Calculated properties

With r2SCAN + harmonic transition-state theory, we obtain for Cl$_{i}$ diffusion in RuTi (space group No. 221) (remark: not checked against measurements; most of the impurity would be trapped at vacancies, so a measured diffusivity would be lower) a log10 of the diffusion coefficient in m²/s at 100 °C of -23.5, a log10 of the diffusion coefficient in m²/s at 400 °C of -15.9, a log10 of the diffusion coefficient in m²/s at 800 °C of -12.3, an apparent activation energy of the diffusion coefficient at 400 °C of 1.27 eV and a log10 D$_0$ (D$_0$ in m²/s, T = 400 °C) of -6.3.